Calculated properties

hexagonal WC in P-6m2, S at a vacancy trap on the W sublattice, S adjacent to 2 C; r2SCAN; shortest sulfur-carbon distance: 1.83 Å; S–vacancy distance (vacancy on the nearest ideal W site): 0.61 Å
aqueous cleavage of the Si-Si bond of Si(OH)F-Si on an edge of a ten-atom silicon cage capped with H, as on a (100) face (a cluster model of silicon), by HF with H3O⁺, 3 additional explicit solvent waters, etchant standard state 1 mol/L, etchant pieces together from the start, second alternative route, associative; ωB97M-V/SMD//B3LYP-D4 (remark: this method missed its lab check); activation free energy at 25 °C (largest rise from the reactants or any earlier minimum): 85.1 kJ/mol
SrO-terminated tetragonal SrTiO3(001), initially bare, with 7.4 O per nm² each replaced by 2 Cl, reaction O(surface) + Cl2(g) → 2 Cl(surface) + 1/2 O2(g), simulation cell with a 1.21 nm² cross-section parallel to the surface; HSE06//r²SCAN+rVV10 (remark: not checked against measurements; a rebuilt layer, which a real surface needn't reach); average reaction energy from zero to this coverage: -1.33 eV
monoclinic ZrO2 in P21/c, Ni at the Zr position (Ni_Zr), charge 0, spin 1, about C1 symmetry, nucleus: Ni with 6 O at 1.86 to 2.18 Å, part of the defect and with the most spin; HSE06 (remark: transition-metal guests' couplings missed their lab check; a lower, rearranged state exists; much of the isotropic part may be the PAW potential's error; the orbital term is left out, and may be large); ⁶¹Ni isotropic hyperfine coupling constant a_iso: 20.1 MHz